Calculated properties

Task: estimate the PBEsol on r2SCAN geometries result for bismuth diffusion by exchange with a vacancy in TiC (#225) (on Ti's site, paired with a vacancy of Ti, rich limits set by the pure elements or spontaneous vacancies, ignoring other compounds) (remark: the same calculation in r2SCAN missed its lab check; a lower path may be missing; diffusion in real samples may be far faster).
Answer: Ti-rich activation energy for diffusion via equilibrium vacancies 7.37 eV and C-rich activation energy for diffusion via equilibrium vacancies 6.70 eV

Task: estimate the PBEsol on r2SCAN geometries result for cadmium diffusion by exchange with a vacancy in Ti (#194) (on Ti's site, paired with a vacancy of Ti) (remark: the same calculation in r2SCAN missed its lab check on differences between solutes; a structure wasn't relaxed in its final electronic state).
Answer: Q with thermal equilibrium vacancies 2.65 eV and activation energy of diffusion at a fixed vacancy concentration 0.44 eV

Q: What does r²SCAN give for Re migration by the vacancy mechanism in OsAl (Pm-3m) (starting from Re on Os's site and a vacancy of Os, whose lowest pair has Re moved to Al's site, rich limits set by the pure elements or spontaneous vacancies, ignoring other compounds) (remark: this method missed its lab check; an upper bound; diffusion in real samples may be far faster)?
A: The Os-rich activation energy for diffusion via equilibrium vacancies is 4.20 eV and the Al-rich activation energy for diffusion via equilibrium vacancies is 3.31 eV.

Task: estimate the PBEsol on r2SCAN geometries result for aluminum vacancy migration in RhAl (#221) (self-diffusion, rich limits set by the pure elements or spontaneous vacancies, ignoring other compounds) (remark: the same calculation in r2SCAN missed its lab check; diffusion in real samples may be far faster).
Answer: Rh-rich activation energy for diffusion via equilibrium vacancies 2.16 eV and Al-rich activation energy for diffusion via equilibrium vacancies 4.10 eV

Q: What does r²SCAN give for platinum diffusion by exchange with a vacancy in V2AlC (#194) (on Al's site, paired with a vacancy of Al) (remark: this method missed its lab check; diffusion in real samples may be far faster)?
A: The activation energy for diffusion including the vacancy formation energy relative to bulk aluminum is 3.98 eV.

Task: estimate the PBEsol on r2SCAN geometries result for zinc diffusion by exchange with a vacancy in HfC (#225) (on C's site, paired with a vacancy of C, rich limits set by the pure elements or spontaneous vacancies, ignoring other compounds) (remark: the same calculation in r2SCAN missed its lab check; diffusion in real samples may be far faster).
Answer: Hf-rich activation energy for diffusion via equilibrium vacancies 3.56 eV and C-rich activation energy for diffusion via equilibrium vacancies 4.78 eV

Q: What does r²SCAN give for copper diffusion by exchange with a vacancy in Ni2Al3 (#164) (on Al's site, paired with a vacancy of Al, rich limits set by the pure elements or spontaneous vacancies, ignoring other compounds) (remark: this method missed its lab check; diffusion in real samples may be far faster)?
A: The Ni-rich activation energy for diffusion via equilibrium vacancies is 3.20 eV and the Al-rich activation energy for diffusion via equilibrium vacancies is 4.27 eV.

Q: What does optB86b-vdW on r2SCAN geometries give for calcium diffusion by exchange with a vacancy in MoC (#187) (on Mo's site, paired with a vacancy of Mo, rich limits set by the pure elements or spontaneous vacancies, ignoring other compounds) (remark: the same calculation in r2SCAN missed its lab check; diffusion in real samples may be far faster)?
A: The Mo-rich activation energy for diffusion via equilibrium vacancies is 8.47 eV and the C-rich activation energy for diffusion via equilibrium vacancies is 8.02 eV.

Q: What does optB86b-vdW on r2SCAN geometries give for lanthanum diffusion by exchange with a vacancy in NiAl (#221) (on Ni's site, paired with a vacancy of Ni, rich limits set by the pure elements or spontaneous vacancies, ignoring other compounds) (remark: the same calculation in r2SCAN missed its lab check; may not be converged with the cell's size; diffusion in real samples may be far faster)?
A: The Ni-rich activation energy for diffusion via equilibrium vacancies is 2.32 eV and the Al-rich activation energy for diffusion via equilibrium vacancies is 1.26 eV.

Q: What does RPBE on r2SCAN geometries give for Zr migration by the vacancy mechanism in Al3Sc (Pm-3m) (starting from Zr on Al's site and a vacancy of Al, whose lowest pair has Zr moved to Sc's site, rich limits set by the pure elements or spontaneous vacancies, ignoring other compounds) (remark: the same calculation in r2SCAN missed its lab check; an upper bound; diffusion in real samples may be far faster)?
A: The Al-rich activation energy for diffusion via equilibrium vacancies is 2.29 eV and the Sc-rich activation energy for diffusion via equilibrium vacancies is 1.70 eV.

Task: estimate the optB86b-vdW on r2SCAN geometries result for lithium diffusion by exchange with a vacancy in AuAl2 (#225) (on Al's site, paired with a vacancy of Al, rich limits set by the pure elements or spontaneous vacancies, ignoring other compounds) (remark: the same calculation in r2SCAN missed its lab check; diffusion in real samples may be far faster).
Answer: Au-rich activation energy for diffusion via equilibrium vacancies 1.98 eV and Al-rich activation energy for diffusion via equilibrium vacancies 2.64 eV

Task: estimate the optB86b-vdW on r2SCAN geometries result for palladium diffusion by exchange with a vacancy in WSi2 (#139) (on W's site, paired with a vacancy of W, rich limits set by the pure elements or spontaneous vacancies, ignoring other compounds) (remark: the same calculation in r2SCAN missed its lab check; may not be converged with the cell's size; an upper bound; diffusion in real samples may be far faster).
Answer: W-rich activation energy for diffusion via equilibrium vacancies 9.01 eV and Si-rich activation energy for diffusion via equilibrium vacancies 8.09 eV